PBEsol ΔSCF on r2SCAN+rVV10 geometries gives an N atom (bonded to 2 C and Zr, and to Al of the surface) of intact adsorbed ZrCp(NMe2)3 on bare RuAl(110) (coverage 1.00 per nm²) (remark: not checked against measurements) a core-level N 1s binding-energy shift (relative to N bonded to 2 C and Zr in gaseous ZrCp(NMe2)3, a mean over 3 such atoms, after adding the adsorbate-free surface's work function) of 0.37 eV.
ωB97X-D3(BJ) gives the gas-phase insertion Al(CH3)3 + SiHCl → Al(SiHClCH3)(CH3)2 (remark: an atom bridges the metal and another atom in the product) a product Al-C distance for the bond that was broken of 3.82 angstrom, an Al–C Mayer bond order in the product (broken bond) of 0.00, a length of the newly formed Al–Si bond in the product of 2.39 angstrom, a Mayer bond order between the newly bonded Al and Si atoms in the product of 0.78, a length of the newly formed Si–C bond in the product of 1.87 angstrom and a Mayer bond order between the newly bonded Si and C atoms in the product of 1.13.
DD-r2SCAN gives Si on Hf's site next to a vacancy of O in monoclinic HfO2 (P21/c) (on the O site with 3 Hf neighbours at a mean 2.08 Å, net spin 0 μB at charge +2 and 1 μB at charge +1) (remark: one charge is never the lowest (negative U); such barriers missed their lab check, and real ones can be far lower) an Eb (Marcus), electron capture, q = +2 of 0.04 eV.
LDA on r2SCAN+rVV10 geometries predicts that a free-standing (-111) film of 6 cation layers cut from monoclinic (P21/c) Hf0.5Zr0.5O2 (Hf and Zr in alternate planes, with 2 H2O taken up on each face, doped with 1 Ti for Hf per 44 Å² cell, dopants in the outermost cation layer at the face with the higher vacuum level before doping) (remark: not checked against measurements) has an energy of solution of rutile TiO2 with formation of monoclinic HfO2 of 0.191 eV per Ti.
harmonic transition-state theory on r2SCAN+rVV10//rev-vdW-DF2 predicts that the reaction SiIOC(CH3)(CHC(CH3)(O))* → SiOC(CH3)(CHC(CH3)(O))* + I* on Co/Si-terminated CoSi2(110) (remark: the same calculation in rev-vdW-DF2 missed its lab check on barriers; DFT didn't follow the whole path) has a log10 of the forward rate coefficient in s⁻¹ at 200 °C of 8.3, a log10 of the forward rate coefficient in s⁻¹ at 300 °C of 9.0, a log10 of the forward rate coefficient in s⁻¹ at 400 °C of 9.6 and a log10 of the backward rate constant in site⁻¹ s⁻¹ at 300 °C and unit coverages of 7.9.
r2SCAN meta-GGA predicts that vacancy-assisted lanthanum migration in hafnium carbide (HfC) (Fm-3m) (Hf-site substitutional–vacancy pair, vacancy also on the Hf site) (remark: not checked against measurements) has a vacancy–solute binding energy, positive for attraction of 2.32 eV.
GGA-PBEsol gives a single W adatom on Mo(110) under 3% of biaxial compression (remark: the same calculation in r2SCAN+rVV10 missed its lab check on metal adatoms) an atomic adsorption energy with respect to the isolated atom (negative means binding) of -7.221 eV.
r2SCAN meta-GGA predicts that a mercury-on-gallium substitution in CuAu-type In0.5Ga0.5As (alternating In and Ga (001) planes (real alloy largely random), charge state -1) has an average net Bader charge of 4 arsenic atoms at a distance of 2.6 Å from the defect centre of -0.60 e, an average net Bader charge of 8 indium atoms at a distance of 4.2 Å from the defect centre of 0.70 e and an average net Bader charge of 4 gallium atoms at a distance of 4.2 Å from the defect centre of 0.68 e.
RPBE ΔSCF on r2SCAN+rVV10 geometries gives a surface Ti atom (bonded to 5 N, and to Br of the adsorbate; level with the adsorbate-free surface's top heavy atom) beside adsorbed atomic Br on bare TiN(100) (coverage 0.86 per nm²) (remark: its lab check passed, but had no case like this) a Ti 2p3/2 chemical shift referenced to the substrate's own Ti 2p3/2 line of 0.36 eV.
LAK on r2SCAN geometries predicts that an O atom (bonded to 1 In, 1 Ga and 2 Zn; 3.19 Å from the defect) at an O vacancy holding one H (charge +1; as H on metal; the missing O was bonded to 3 In and 1 Zn; nearest metals In at 2.0 Å, Zn at 2.3 Å, In at 2.4 Å, In at 2.5 Å and Zn at 2.8 Å) in amorphous 2:1:3 indium-gallium-zinc oxide (remark: such values missed their lab check; a learned potential made the glass; the sign means little, as η is near 1) has a nuclear quadrupole coupling constant C_Q of ¹⁷O of 2.77 MHz.
PBEsol + Landauer transport gives Sn at the Σ5(001) twist GB in fcc Ir (substitutional solute on the Ir site, 1.35 atoms nm⁻²) (remark: the same calculation in r2SCAN missed its lab check on pure metals' clean boundaries; may not be converged) a segregation-induced change in GB specific resistance of 0.126 fΩ m², a resistance-area product of 0.726 fΩ m², a mean electron reflection probability of 59.7 % and a specific Landauer conductance (per unit area) of 0.8223 ×10¹⁵ S/m².
DD-RSH-CAM gives a hafnium-on-zinc substitution in ordered ZnSe0.25S0.75 (P-43m) (alloy with ordered site occupancies) a closest hafnium–sulfur distance, charge state +2 of 2.40 angstrom, a hafnium displacement from the lattice site in the +2 charge state of 0.03 angstrom, a closest hafnium–sulfur distance, charge state +1 of 2.45 angstrom, a hafnium displacement from the lattice site in the +1 charge state of 0.07 angstrom, a closest hafnium–sulfur distance, charge state 0 of 2.41 angstrom and a hafnium displacement from the lattice site in the 0 charge state of 0.42 angstrom.
ωB97M-V/SMD//B3LYP-D4 gives the second transition state of Ge-Si bond rupture in the wet etching of SiGe by aqueous NH2O⁻ (cluster model GeH(SiH3)(OH)-SiH3) (3 further explicit waters, etchant at 1 mol/L, direct path with no adduct; at this point: H transfer) an IAO-derived charge of the germanium center of 0.97 e and a net atomic charge of the leaving Si from IAO population analysis of -0.02 e.
harmonic transition-state theory on optB88-vdW//rev-vdW-DF2 predicts that H2O* dissociating to OH* + H* on Al/Cu-terminated η2-CuAl(001) (b < c < a) (remark: the same calculation in rev-vdW-DF2 missed its lab check on barriers) has a log10 of the forward rate coefficient in s⁻¹ at 200 °C of 10.7, a log10 of the forward rate coefficient in s⁻¹ at 300 °C of 11.1, a log10 of the forward rate coefficient in s⁻¹ at 400 °C of 11.3, a log10 of the backward rate constant in site⁻¹ s⁻¹ at 300 °C and unit coverages of 1.1 and a log10 of the reaction probability per gas-surface collision at 300 °C of 0.0.
HSE06-D3(BJ)//r2SCAN+rVV10 gives the reaction O-H* + TiCl4 → O-TiCl3* + HCl (first ligand exchange) on AlN(10-10), with one OH on each top Al and one H on each top N (0.93 nm² cell) (remark: other bonds change too) a theoretical gap between the highest occupied and lowest unoccupied levels of the reacted thin slab (surface states included, any gaseous product removed) of 4.42 eV, a vacuum-aligned highest occupied eigenvalue of the slab in the final state without any gas-phase product of -8.34 eV and a vacuum-referenced LUMO level of the slab after the step and desorption of any gaseous product of -3.93 eV.
RPBE//rev-vdW-DF2 predicts that CH3N(CH2)CH2_ads → CH3N(CH)CH2_ads + H_ads on aluminum-terminated NiAl(100) (remark: not checked against measurements) has a ΔEr (each adsorbed species calculated separately) of 0.03 eV.
ωB97M-V/SMD//B3LYP-D4 gives Si-O bond breaking by F⁻(aq) in a cluster model of hydrogen silsesquioxane (SiH2(OSiH3)-OSiH3) (microsolvated by 3 extra waters, 1 mol/L etchant, associative route) (remark: this method missed its lab check; the change with temperature is unreliable; rough, as its top isn't a saddle) a Gibbs free energy barrier at 80 °C (largest rise from the reactants or any preceding minimum) of 79.2 kJ/mol and a log₁₀(k_TST/s⁻¹) per bond (80 °C, [etchant] = 1 M) of 1.2.
r2SCAN meta-GGA gives a boron-on-gallium substitution neighboring a scandium-on-gallium substitution in gallium nitride (GaN) (net charge 0 e) (remark: such values missed their lab check) a N 1s binding energy shift relative to defect-free bulk in the initial-state approximation (single atom 1.1 Å from the defect centre) of -0.36 eV, a N 1s binding energy shift relative to defect-free bulk in the initial-state approximation (single atom 1.9 Å from the defect centre) of 0.30 eV, a N 1s ΔBE (initial state, defective minus perfect crystal, 2-atom average at 2.7 Å from the defect center) of -0.45 eV, a N 1s ΔBE (initial state, defective minus perfect crystal, 2-atom average at 2.8 Å from the defect center) of 0.21 eV, a N 1s binding energy shift relative to defect-free bulk in the initial-state approximation (single atom 3.5 Å from the defect centre) of -0.34 eV and a N 1s binding energy shift relative to defect-free bulk in the initial-state approximation (single atom 4.6 Å from the defect centre) of -0.13 eV.
DD-r2SCAN gives a sulfur-on-carbon substitution neighboring a carbon interstitial in 4H-SiC (at the h site of C, total magnetic moment 0 μ_B for q = +2 and 1 μ_B for q = +1) (remark: it has rearranged away from the named sites; the pair isn't bound at some charges; the carrier changes its orbital on the way; such barriers missed their lab check, and real ones can be far lower) a classical hole-capture energy barrier from the crossing of the configuration-coordinate curves, initial charge +1 of 0.13 eV and a Marcus barrier for hole capture in charge state +1 of 0.11 eV.
ωB97M-V with measured sublimation enthalpies predicts that the reaction Ru(acac)3(g) + 2 CH3OH(g) → Ru(s) + Hacac(g) + 9/2 CH3CHO(g) + 3/2 CH2CO(g) (Hacac: acetylacetone (enol), acac: acetylacetonate) (remark: this method missed its lab check) has a ΔrH(298 K) of 2.38 eV.
r2SCAN with semicore states gives an O atom (bonded to 4 In at 2.10 to 2.43 Å) in amorphous In2O3 (defect-free, quenched sample 5) (remark: such values missed their lab check; a learned potential made the glass) a nuclear quadrupole coupling constant C_Q of ¹⁷O of -2.84 MHz.
HSE06 ΔSCF on r2SCAN+rVV10 geometries predicts that a C atom (in C8H19N2Ta; bonded to 3 H and C; one of 5 alike) of the adsorbed product of the step O-H* + O-Ta(NtBu)(NEt2)2* → (O)2Ta(NtBu)(NEt2)* + HNEt2 (earlier: Ta(NtBu)(NEt2)3 binds at O-H and loses NEt2 as HNEt2) on OH-terminated amorphous InGaZnO4 (6.9 OH nm⁻²) (coverage = 0.86/nm2) (remark: its lab check passed, but had no case like this; one small patch, and a learned potential made the glass; the surface is metastable, as it has a lower form; the product may have lower forms) has a binding energy Eb of the carbon 1s level with respect to the vacuum level of the surface without adsorbates (calibrated to one measured line) of 288.93 eV.
r2SCAN+rVV10 predicts that a ferroelectric Pca2_1 Hf0.5Zr0.5O2(001) film sandwiched between Mo(110) electrodes under short-circuit conditions (8 cation planes thick, ordered alloy, bcc Mo strained to fit the film, abrupt single-domain model, polarization counted from cubic fluorite, with Al in place of the metal of the electrode's first plane at its top interface, polarized away from the top interface, planes counted from the interface that the polarization points away from) (remark: not checked against measurements; an electrode reconstructed) has a layer-projected DOS at the Fermi energy, cation layer 1 of 0.082 per eV per cation, a layer-projected DOS at the Fermi energy, cation layer 2 of 0.0044 per eV per cation, a layer-projected DOS at the Fermi energy, cation layer 3 of 0.00033 per eV per cation, a layer-projected DOS at the Fermi energy, cation layer 4 of 3.3e-05 per eV per cation, a layer-projected DOS at the Fermi energy, cation layer 5 of 5.6e-05 per eV per cation and a layer-projected DOS at the Fermi energy, cation layer 6 of 0.00070 per eV per cation.
r2SCAN meta-GGA gives an In atom (bonded to 5 O; 2.72 Å from the defect) at interstitial H (charge +1; as a hydroxyl; nearest metals Zn at 2.5 Å, Zn at 2.5 Å, Zn at 2.5 Å, In at 2.7 Å and In at 2.8 Å) in amorphous InZnO_x (In/Zn = 1/1) (remark: not checked against measurements; a learned potential made the glass; includes a lasting rearrangement of the glass; without the cell's charged background, about 0.2 eV higher per unit of positive charge; with the core hole its sign may differ) an initial-state In 1s core-level shift (CLS) from the mean In binding energy in the defect-free film of 0.12 eV and an initial-state indium 1s core-electron binding energy minus that of the same atom without the defect of 0.12 eV.
harmonic transition-state theory on rev-vdW-DF2 gives the splitting of surface-bound SiHCl3 into adsorbed SiCl3 and one hydrogen adatom on the silicon-terminated (112) face of tetragonal MoSi2 precovered with 14.5 fluorine atoms per square nanometer (supercell area of 1.24 nm²) (remark: this method missed its lab check on clean surfaces' barriers; the surface itself rearranges; the layer has a lower arrangement that the search missed; the layer rearranges into a higher form than its reference, and a lower one may exist; may include a further rebuilding of the surface; may be too fast, as any rise to the separated fragments isn't counted) a log10 of the forward rate coefficient in s⁻¹ at 200 °C of -4.9, a log10 of the forward rate coefficient in s⁻¹ at 300 °C of -1.9 and a log10 of the forward rate coefficient in s⁻¹ at 400 °C of 0.2.
r2SCAN+rVV10 gives a vacuum-separated ZrO2 (001) slab containing 6 cation layers and constructed from the monoclinic structure (space group P21/c) ((2×1) surface supercell, unpassivated, 2 Sc_Zr + 1 V_O per 54 Å², dopants in the top cation layer) (remark: not checked against measurements; the k-mesh can miss a band edge) an ionization energy of the surface near the dopants of 7.37 eV, a far-side ionization potential (IP) of 8.10 eV, a χ (dopant-side surface) of 3.15 eV, a far-side electron affinity of 3.88 eV and a theoretical bandgap (counting any surface states) of 4.22 eV.
rev-vdW-DF2 predicts that an ordered monolayer of the amine C12H27N (R-NH2 → RNH2*, R = dodecyl) on uncoated θ-TaN(0001) whose outermost layer is Ta (grafting density 5.38 molecules/nm², 2 per simulation cell) (remark: not checked against measurements) has a Φ_bare of 5.32 eV.
r2SCAN+rVV10 predicts that the reaction Si-C + CH3OH → Si-OCH3 + H-C of one molecule with one Si-C bond in a-SiOCN (11 at.% H, Si40O40N18C10H14 supercell) (for the bond that gave the lowest TS in the search) (remark: barely checked against measurements; the glass is a bond-switching model; probably about 0.2 eV too low, to judge by coupled cluster on molecules) has an activation energy Ea from the lowest-energy pre-reaction state at the bond of 0.11 eV.
HISS predicts that an intact Ge–O bond near the interface between GeO2 and Ge(001) (1.4 Å into the amorphous GeO2 from interface 1, total charge 0, reaction: among the atoms of Ge-O + H2O, a step that breaks Ge-O and O-H and forms Ge-O and O-H) (remark: one path at one site in one model; not checked against measurements) has a total-energy change from initial to final state of 0.27 eV.
r2SCAN+rVV10 with PBEsol's Born charges and ε∞ gives Cd-alloyed BaZrO3 perovskite with 1 Cd on the Ba sublattice per 8 formula units (stress-free cell, Pm, pseudocubic setting a ≤ b ≤ c, monodomain state at 0 K, mechanically clamped) (remark: this method missed its lab check; the cell is polar, so this may be a frozen ferroelectric's response) a min. principal dielectric constant (static) of 35.1, a median eigenvalue of the static permittivity tensor εs of 38.6 and a maximum static dielectric eigenvalue ε_max of 39.7.
LC-ωPBE-D3(BJ)/SMD//B3LYP-D4 predicts that Ge–Si bond cleavage in GeH2(OH)-SiH3 (SiGe cluster model) by OH⁻ and N(CH3)4⁺ in aqueous solution (microsolvated by 3 additional H2O, c(preassociated etchant) = 1 mol/L, associative path) (remark: this method missed its lab check; the change with temperature is unreliable; ωB97M-V's barriers for Ge and SiGe are far above those from measured etch rates) has a log10 of the Eyring rate constant per bond (s⁻¹) at 80 °C and 1 M preassociated etchant of -3.2.
transition-state theory on r2SCAN+rVV10 gives the reaction N-H* + SiH3Me → N-SiH2Me* + H2 (first ligand exchange) on (0001) face of β-Si3N4 bearing 6.0 NH2 and 6.0 NH per 100 Å² (cell area 1.50 nm²) (remark: this method missed its lab check on barriers) a log10 of the pseudo-first-order rate constant (s⁻¹) for reaction of a free site with the gas at 1 Torr and 100 °C of -12.8, a log10 of the pseudo-first-order rate constant (s⁻¹) for reaction of a free site with the gas at 1 Torr and 200 °C of -9.7, a log10 of the pseudo-first-order rate constant (s⁻¹) for reaction of a free site with the gas at 1 Torr and 300 °C of -7.7, a log10 of the pseudo-first-order rate constant (s⁻¹) for reaction of a free site with the gas at 1 Torr and 400 °C of -6.2, a log10 of the rate constant (s⁻¹) for reaction from the adsorbed state at 100 °C of -6.8 and a log10 of the rate constant (s⁻¹) for reaction from the adsorbed state at 200 °C of -3.0.